Computed values

Q: What does DFT-r2SCAN give for Ca3Cu2Sn3 in No. 12?
A: The width of hyperbolic range is 0.00 eV and the mean interband ε2 from 800 to 2500 nm is 36.

Q: What does DFT-r2SCAN give for CaPd3Sn in No. 63?
A: The width of hyperbolic range is 0.00 eV and the mean interband ε2 from 800 to 2500 nm is 38.

Q: What does DFT-r2SCAN give for La6CoRu in No. 148?
A: The width of hyperbolic range is 0.00 eV and the mean interband ε2 from 800 to 2500 nm is 41.

Task: estimate the DFT-r2SCAN result for Ni3Zn4 in No. 176.
Answer: width of hyperbolic range 0.00 eV and mean interband ε2 from 800 to 2500 nm 40